[DFT-PBEsol] antifluorite Li2O, +2% biaxial strain parallel to (001), zero out-of-plane strain: mean nearest-neighbor separation = 2.011 Å, distance from lithium to the closest atom in its first coordination shell = 2.011 Å, longest Li bond length in the first coordination shell = 2.011 Å